Simulation summary

When tetragonal Na4SeS [P4/mmm, #123] is calculated with DFT-r2SCAN, the ΔH_mix relative to Na2S (Fm-3m) and Na2Se (Fm-3m) is 4.682 meV per atom. When Na8Se3S [Pm-3m] is calculated with optB88-vdW (remark: doubtful: it includes the strain energy of another functional's geometry), the ΔH_mix relative to Na2S (Fm-3m) and Na2Se (Fm-3m) is -0.125 meV per atom.